* Pb3MgSe2Te2 [R3m], +1% biaxial strain in the (10-10) plane: LDA computed band gap 0.21 eV
* Zr3ZnIn2 [P4/mmm]: HSE03 computed band gap 0.00 eV
* rhombohedral Cu4Ni2Sb3Sn3 [R32], +2% equibiaxial strain in (11-20): HISS computed band gap 0.00 eV
* rhombohedral AgAl4Cu [R-3m]: HSE06 computed band gap 0.00 eV
* monoclinic PtSSe [P2/m]: SCAN+rVV10 computed band gap 0.64 eV
* rhombohedral AlAsIn3P3 [R3m]: GGA-PBEsol computed band gap 0.54 eV
* wurtzite magnesium telluride, applied [11-20]–[0001] shear of +1.5%: M06-HF computed band gap 7.48 eV; vs experimental value: unstrained MgTe (β, wurtzite, P63mc): band gap 3.49 eV (direct)
* B3P2Sb [Imm2], +3.6% uniaxial strain along [100]: DD-RSH-CAM computed band gap 1.11 eV